First-principles data

Ge substituting for Zn in spinel ZnGa2O4 (Fd-3m) (1 in 4) was studied in LDA (remark: doubtful: it includes the strain energy of another functional's geometry), where its substitution energy equals 2.4 eV.
Al3InPSb3 (Pm, #6) was studied in r²SCAN, where its energy of mixing from Al4PSb3 and In4PSb3 in the R3m structure equals -5.584 meV/atom.